DFT results

formula, system, functional, remark, result
unsupported 6-cation-layer HfO₂ (112) slab cleaved from the tetragonal P42/nmc phase, "hkl relative to a 3.6 Å × 3.6 Å × 5.2 Å cell, unpassivated, symmetry enforced", PBEsol on r2SCAN+rVV10 geometries, not checked against measurements, bulk energy of the parent phase with respect to monoclinic P21/c bulk 134.8 meV per cation
"indium zinc oxide (amorphous, 1 In per 1 Zn)", "In atom (bonded to 5 O; 2.52 Å from the defect) at interstitial H (charge +1; as a hydroxyl; nearest metals In at 2.5 Å, In at 2.7 Å, In at 2.7 Å, Zn at 2.8 Å and Zn at 2.9 Å)", LAK on r2SCAN geometries, "such values missed their lab check, which had only other elements; a learned potential made the glass; includes a lasting rearrangement of the glass", QCC C_Q for In-115 137 MHz
the gas-phase dissociative electron attachment e⁻ + nPrNH2 → NH2CH2CH2 + CH3⁻, parent molecule: propylamine, CCSD(T)//ωB97X-D3(BJ), not checked against measurements, thermochemical onset at 0 K 3.72 eV
"dissociative attachment of a free electron to S₃ (gas phase, products S₂⁻ and S)", parent molecule: trisulfur, CCSD(T)//ωB97X-D3(BJ), not checked against measurements; spin-contaminated, thermochemical onset at 0 K 0.83 eV
reaction HBr* → Br* + H* on Si-terminated TiSi(210) (axes b < c < a), -, rev-vdW-DF2, the saddle is mainly another motion than the bond's breaking, "transition-state Br–H bond length for the bond being broken 1.46 angstrom; imaginary frequency of the transition state (magnitude, rigid slab) 332 cm^-1; Bader charge on the adsorbate in the transition state (net) -0.03 e; ZPVE correction to the forward barrier height -0.04 eV"
amorphous Al₂O₃ network, "reaction Al-O + NH3 → Al-NH2 + H-O of one molecule with one Al-O bond, one bond chosen as representative, 1.77 Å long, coordination 4 O at the attacked Al and 3 Al at the leaving O, angles to the bond at that O 115° and 118°", r2SCAN on r2SCAN+rVV10 geometries, "barely checked against measurements; a learned potential made the glass; other bonds change too; probably about 0.2 eV too low, to judge by coupled cluster on molecules; the search is unsure in glasses with a metal; includes the molecule's move from another atom, where it may react more easily; the attacked bond doesn't fully break; a higher saddle may lie on the way", barrier height from the molecule's lowest-energy configuration adjacent to the bond 1.38 eV
bare RuAl(110), "surface Ru atom (bonded to 6 Al and 4 Ru, and to F of the adsorbate; level with the adsorbate-free surface's top heavy atom; one of 4 alike) beside reacted NF3 (split into N (on Al and Ru) and 3 × F (on Al and Ru)), coverage 1.00 per nm²", r2SCAN ΔSCF on r2SCAN+rVV10 geometries, "its lab check passed, but had no case like this; other products may be lower", Ru 3d5/2 relative binding energy (substrate line set to zero) -0.18 eV; initial-state contribution to the Ru 3d5/2 core-level shift relative to the substrate peak -0.10 eV; final-state (screening) contribution to the Ru 3d5/2 binding energy shift from the substrate line -0.08 eV
an extra Ag atom in amorphous TiN, "relaxed from the largest voids, mean over sites", PBEsol on r2SCAN geometries, not checked against measurements; a learned potential made the glass; the glass settled further at some sites, solution energy relative to bulk Ag 1.67 eV